- La<sub>2</sub>GaCu<sub>3</sub>O<sub>6</sub> [#12]: r²SCAN hole mass (harmonic mean over directions) 2.613 m_e, highest zone-centre vibration of the computed cell 677.2 cm⁻¹
- ordered Cd<sub>0.5</sub>Hg<sub>0.5</sub>Se<sub>0.75</sub>S<sub>0.25</sub> [#5]: r²SCAN (remark: doubtful: the gap is so narrow that the bands may be inverted) hole mass (harmonic mean over directions) 0.089 m_e
- ordered Cs<sub>1.5</sub>Rb<sub>0.5</sub>AuP [#6]: rev-vdW-DF2 hole mass (harmonic mean over directions) 0.999 m_e
- PbGe<sub>4</sub>SeTe<sub>4</sub> [#139]: PBEsol (remark: doubtful: the gap is so narrow that the bands may be inverted) hole mass (harmonic mean over directions) 0.149 m_e
- BaBi<sub>2</sub>S<sub>4</sub> [#166]: r2SCAN+rVV10 hole mass (harmonic mean over directions) 0.907 m_e
- ordered Hg<sub>0.25</sub>Zn<sub>0.75</sub>Se<sub>0.25</sub>Te<sub>0.75</sub> [#25]: LDA (remark: doubtful) hole mass (harmonic mean over directions) 0.430 m_e
- ordered Mg<sub>0.25</sub>Cd<sub>0.25</sub>Zn<sub>0.5</sub>Te [#160]: N12 hole mass (harmonic mean over directions) 0.255 m_e
- AlB<sub>4</sub>N<sub>5</sub> [#82]: rev-vdW-DF2 hole mass (harmonic mean over directions) 0.605 m_e